Calculated properties

Crystal  Space group  Functional  Result  measured
CaLuPd2  Fm-3m  PBEsol  density 8.92 g/cm^3; N(EF) 0.48 per eV per atom  -
CaZnF4  C2/c, No. 15  r²SCAN+rVV10  density 4.07 g/cm^3; atomization energy per atom 4.68 eV/atom  -
CaBiO2Br  C2/m, No. 12  r²SCAN+rVV10  density 6.20 g/cm^3; atomization energy per atom 4.55 eV/atom  -
CsLaZnTe3  Cmcm, No. 63  r²SCAN+rVV10  density 5.22 g/cm^3; formation energy with respect to competing phases -3 meV/atom; atomization energy per atom 3.72 eV/atom  density = 5.248 g/cm³ (orthorhombic, 153 K, calculated from X-ray cell)